compound & system & theory & remark & elastic stiffness constant C$_{11}$ [GPa] & elastic stiffness constant C$_{22}$ [GPa] & elastic stiffness constant C$_{33}$ [GPa] & elastic stiffness constant C$_{23}$ [GPa] & elastic stiffness constant C$_{13}$ [GPa] & elastic stiffness constant C$_{12}$ [GPa] \\
\hline
polar orthorhombic (Pca21) ZrO$_{2}$ with Ca on 3.12% of the cation sites and compensating vacancies on 1.56% of the O sites & zero stress, single Zr$_{31}$CaO$_{63}$ SQS, single domain, axis 1 ∥ long axis, axis 3 ∥ P (fluorite reference) & r²SCAN & not checked against measurements & 342 & 373 & 373 & 125 & 105 & 134 \\